Calculated properties

| Crystal | Space group | Functional | me* [m_0] |
|---|---|---|---|
| MoTiSr2O6 | C2/m | r²SCAN+U | 0.71 |
| C20H15N3O2 | P-1 | r²SCAN+rVV10 | 16.00 |
| FeCaSi4O10 | P4/ncc | r²SCAN+U | 1.60 |
| PuLaO2Br2 | P4mm | r²SCAN+rVV10 | 5.50 |
| TlK3I4 | I4/mmm | r²SCAN+rVV10 | 0.42 |
| NdK2P5O15 | Cc | r2SCAN | 0.55 |
| Tm5Ho3N8 | R-3m | r2SCAN | 0.20 |
| BiBa4Te2Cl | I4/mmm | r²SCAN+rVV10 | 0.37 |
| C9H9Br3 | P-1 | r²SCAN+rVV10 | 0.59 |
| W2K2O7 | P2_1/c | r2SCAN | 1.90 |
| C10H10N4O6 | Fdd2 | r²SCAN+rVV10 | 5.30 |
| Ba2BiAlO6 | Fm-3m | r2SCAN | 0.15 |
| K2Ag2SnSe4 | P2/c | r²SCAN+rVV10 | 0.24 |
| WRb3O3F3 | R3 | r2SCAN | 3.80 |
| calcium-ferrite-type Ga2CaO4 | - | r2SCAN | 0.33 |
| TaY2EuO7 | Cmcm | r2SCAN | 25.00 |